{"formula": "amorphous form of InGaZnO4", "case": "O atom (neighbours Ga at 1.87 Å (which has 5 O), Zn at 2.03 Å (4 O), In at 2.13 Å (5 O); 3.3 Å from the defect) at an O vacancy (charge +1; the missing O was bonded to 3 In and 1 Zn; nearest metals In at 2.1 Å, In at 2.3 Å, In at 2.4 Å, Zn at 2.4 Å and Zn at 3.0 Å)", "xc": "LAK on r²SCAN geometries", "remark": "not checked against measurements; a learned potential made the glass; it may ionize in a larger cell; this form is never the stable one in HSE06", "¹⁷O a_iso [MHz]": -44.2, "principal value of A(¹⁷O) with the smallest magnitude [MHz]": -33.4, "principal value of A(¹⁷O) with the second-largest magnitude [MHz]": -33.8, "principal ¹⁷O HFCC (largest in magnitude) [MHz]": -65.5}
{"formula": "In-Ga-Zn oxide (amorphous, 3:2:1 metal atomic ratio)", "case": "O atom (neighbours Ga at 1.87 Å (which has 3 O), Ga at 1.87 Å (4 O), Zn at 1.93 Å (4 O); 3.17 Å from the defect) at an O vacancy (charge +1; the missing O was bonded to 1 In, 1 Ga and 1 Zn; nearest metals Ga at 1.9 Å, Zn at 2.5 Å, In at 2.6 Å, In at 3.1 Å and Ga at 3.4 Å)", "xc": "LAK on r²SCAN geometries", "remark": "not checked against measurements; a learned potential made the glass; it may ionize in a larger cell; this form is never the stable one in HSE06", "¹⁷O a_iso [MHz]": -59.0, "principal value of A(¹⁷O) with the smallest magnitude [MHz]": -49.9, "principal value of A(¹⁷O) with the second-largest magnitude [MHz]": -49.9, "principal ¹⁷O HFCC (largest in magnitude) [MHz]": -77.1}
{"formula": "In-Ga-Zn oxide (amorphous, 1:3:2 metal atomic ratio)", "case": "O atom (neighbours Ga at 1.84 Å (which has 4 O), Ga at 1.87 Å (3 O), Ga at 1.93 Å (5 O); 2.26 Å from the defect) at an O vacancy (charge +1; the missing O was bonded to 1 Ga and 3 Zn; nearest metals Zn at 1.4 Å, Ga at 1.6 Å, Ga at 3.2 Å, Zn at 3.2 Å and Ga at 3.6 Å)", "xc": "r2SCAN", "remark": "not checked against measurements; a learned potential made the glass; this form is never the stable one in HSE06", "¹⁷O a_iso [MHz]": -45.5, "principal value of A(¹⁷O) with the smallest magnitude [MHz]": -33.2, "principal value of A(¹⁷O) with the second-largest magnitude [MHz]": -33.5, "principal ¹⁷O HFCC (largest in magnitude) [MHz]": -69.9}
{"formula": "In-Ga-Zn oxide (amorphous, 1:3:6 metal atomic ratio)", "case": "O atom (neighbours Ga at 1.88 Å (which has 4 O), Zn at 1.93 Å (4 O), Zn at 1.95 Å (4 O), In at 2.63 Å (4 O); 3.05 Å from the defect) at an O vacancy (charge +1; the missing O was bonded to 1 In and 2 Zn; nearest metals In at 2.0 Å, Zn at 2.5 Å, Zn at 2.9 Å, Zn at 2.9 Å and Zn at 3.0 Å)", "xc": "r2SCAN", "remark": "not checked against measurements; a learned potential made the glass; it may ionize in a larger cell; this form is never the stable one in HSE06", "¹⁷O a_iso [MHz]": -65.3, "principal value of A(¹⁷O) with the smallest magnitude [MHz]": -58.1, "principal value of A(¹⁷O) with the second-largest magnitude [MHz]": -58.2, "principal ¹⁷O HFCC (largest in magnitude) [MHz]": -79.6}
{"formula": "Ga-Zn-O in the amorphous phase (Ga:Zn at. ratio 2:1)", "case": "O atom (neighbours Ga at 1.81 Å (which has 4 O), Zn at 1.88 Å (4 O), Ga at 1.88 Å (3 O); 2.51 Å from the defect) at an O vacancy holding one H (charge 0; as H on metal; the missing O was bonded to 2 Ga and 2 Zn; nearest metals Ga at 1.9 Å, Zn at 2.1 Å, Ga at 2.1 Å, Zn at 3.2 Å and Ga at 3.2 Å)", "xc": "LAK on r²SCAN geometries", "remark": "not checked against measurements; a learned potential made the glass; this form is never the stable one in HSE06", "¹⁷O a_iso [MHz]": -23.8, "principal value of A(¹⁷O) with the smallest magnitude [MHz]": -16.8, "principal value of A(¹⁷O) with the second-largest magnitude [MHz]": -17.0, "principal ¹⁷O HFCC (largest in magnitude) [MHz]": -37.6}
{"formula": "amorphous In-Ga oxide (In:Ga = 1:5)", "case": "O atom (neighbours Ga at 1.82 Å (which has 4 O), Ga at 1.87 Å (3 O), Ga at 2.03 Å (5 O); 3.07 Å from the defect) at an O vacancy (charge +1; the missing O was bonded to 3 Ga; nearest metals Ga at 1.7 Å, Ga at 1.9 Å, Ga at 2.3 Å, In at 3.5 Å and Ga at 3.7 Å)", "xc": "LAK on r²SCAN geometries", "remark": "not checked against measurements; a learned potential made the glass; this form is never the stable one in HSE06", "¹⁷O a_iso [MHz]": -29.8, "principal value of A(¹⁷O) with the smallest magnitude [MHz]": -16.5, "principal value of A(¹⁷O) with the second-largest magnitude [MHz]": -16.9, "principal ¹⁷O HFCC (largest in magnitude) [MHz]": -55.8}
{"formula": "amorphous In-Ga-Zn oxide (In:Ga:Zn = 1:2:1)", "case": "O atom (neighbours Ga at 1.87 Å (which has 4 O), Ga at 2.03 Å (6 O), Zn at 2.11 Å (4 O), In at 2.28 Å (4 O); 4.24 Å from the defect) at an O vacancy holding one H (charge 0; as H on metal; the missing O was bonded to 1 In and 2 Ga; nearest metals Ga at 1.9 Å, In at 2.6 Å, Ga at 2.7 Å, In at 3.0 Å and In at 3.6 Å)", "xc": "LAK on r²SCAN geometries", "remark": "not checked against measurements; a learned potential made the glass; this form is never the stable one in HSE06", "¹⁷O a_iso [MHz]": -62.1, "principal value of A(¹⁷O) with the smallest magnitude [MHz]": -49.7, "principal value of A(¹⁷O) with the second-largest magnitude [MHz]": -50.0, "principal ¹⁷O HFCC (largest in magnitude) [MHz]": -86.5}
{"formula": "Ga-Zn-O in the amorphous phase (Ga:Zn at. ratio 1:2)", "case": "O atom (neighbours Ga at 1.83 Å (which has 3 O), Ga at 1.85 Å (4 O), Zn at 1.92 Å (4 O); 2.79 Å from the defect) at an O vacancy (charge +1; the missing O was bonded to 1 Ga and 3 Zn; nearest metals Ga at 1.6 Å, Zn at 2.0 Å, Zn at 2.2 Å, Zn at 2.3 Å and Zn at 3.2 Å)", "xc": "LAK on r²SCAN geometries", "remark": "not checked against measurements; a learned potential made the glass; this form is never the stable one in HSE06", "¹⁷O a_iso [MHz]": -65.2, "principal value of A(¹⁷O) with the smallest magnitude [MHz]": -57.2, "principal value of A(¹⁷O) with the second-largest magnitude [MHz]": -57.3, "principal ¹⁷O HFCC (largest in magnitude) [MHz]": -81.1}
{"formula": "amorphous form of Ga2O3", "case": "O atom (neighbours Ga at 1.91 Å (which has 4 O), Ga at 1.96 Å (4 O), Ga at 1.99 Å (4 O); 2.26 Å from the defect) at an O vacancy holding one H (charge 0; as H on metal; the missing O was bonded to 3 Ga; nearest metals Ga at 1.8 Å, Ga at 2.0 Å, Ga at 2.6 Å, Ga at 2.7 Å and Ga at 3.0 Å)", "xc": "HSE06 on r²SCAN geometries", "remark": "not checked against measurements; a learned potential made the glass; it may ionize in a larger cell; this form is never the stable one in HSE06", "¹⁷O a_iso [MHz]": -217, "principal value of A(¹⁷O) with the smallest magnitude [MHz]": -204, "principal value of A(¹⁷O) with the second-largest magnitude [MHz]": -205, "principal ¹⁷O HFCC (largest in magnitude) [MHz]": -243}
{"formula": "Ga-Zn-O in the amorphous phase (Ga:Zn at. ratio 1:5)", "case": "O atom (neighbours Ga at 1.84 Å (which has 3 O), Ga at 1.87 Å (4 O), Zn at 1.97 Å (4 O); 3.18 Å from the defect) at an O vacancy holding one H (charge 0; as H on metal; the missing O was bonded to 1 Ga and 2 Zn; nearest metals Zn at 1.8 Å, Zn at 2.1 Å, Zn at 2.7 Å, Zn at 2.8 Å and Ga at 2.8 Å)", "xc": "r2SCAN", "remark": "not checked against measurements; a learned potential made the glass; the structure isn't a minimum in HSE06; this form is never the stable one in HSE06", "¹⁷O a_iso [MHz]": -58.3, "principal value of A(¹⁷O) with the smallest magnitude [MHz]": -41.4, "principal value of A(¹⁷O) with the second-largest magnitude [MHz]": -42.0, "principal ¹⁷O HFCC (largest in magnitude) [MHz]": -91.5}
{"formula": "In-Ga-Zn oxide (amorphous, 2:1:2 metal atomic ratio)", "case": "O atom (neighbours Ga at 1.88 Å (which has 4 O), Zn at 1.95 Å (3 O), Zn at 2.23 Å (4 O), In at 2.23 Å (6 O); 2.42 Å from the defect) at an O vacancy (charge +1; the missing O was bonded to 2 In and 2 Zn; nearest metals Zn at 1.8 Å, Zn at 1.9 Å, In at 2.2 Å, In at 2.6 Å and Ga at 3.3 Å)", "xc": "r2SCAN", "remark": "not checked against measurements; a learned potential made the glass; it may ionize in a larger cell; this form is never the stable one in HSE06", "¹⁷O a_iso [MHz]": -50.3, "principal value of A(¹⁷O) with the smallest magnitude [MHz]": -42.4, "principal value of A(¹⁷O) with the second-largest magnitude [MHz]": -42.6, "principal ¹⁷O HFCC (largest in magnitude) [MHz]": -65.9}
{"formula": "Ga-Zn-O in the amorphous phase (Ga:Zn at. ratio 5:1)", "case": "O atom (neighbours Ga at 1.85 Å (which has 3 O), Ga at 1.85 Å (4 O), Zn at 1.94 Å (3 O); 2.44 Å from the defect) at an O vacancy (charge +1; the missing O was bonded to 3 Ga and 1 Zn; nearest metals Ga at 1.6 Å, Zn at 2.2 Å, Ga at 2.5 Å, Ga at 2.5 Å and Ga at 3.2 Å)", "xc": "r2SCAN", "remark": "not checked against measurements; a learned potential made the glass; this form is never the stable one in HSE06", "¹⁷O a_iso [MHz]": -81.0, "principal value of A(¹⁷O) with the smallest magnitude [MHz]": -69.0, "principal value of A(¹⁷O) with the second-largest magnitude [MHz]": -70.0, "principal ¹⁷O HFCC (largest in magnitude) [MHz]": -104}